Simulation summary

formula & case & functional & remark & nuclear quadrupole coupling constant C_Q of ¹⁷O [MHz] & EFG asymmetry parameter η \\
\hline
amorphous InGaZnO4 cooled from the melt at 270 K/ps & O atom (bonded to 3 In and 1 Ga; 3.59 Å from the defect) at an O vacancy (charge 0; the missing O was bonded to 2 In and 1 Ga; nearest metals Ga at 1.7 Å, In at 2.0 Å, In at 2.5 Å, Zn at 2.9 Å and In at 3.0 Å) & r2SCAN & such values missed their lab check; a learned potential made the glass & 1.27 & 0.75 \\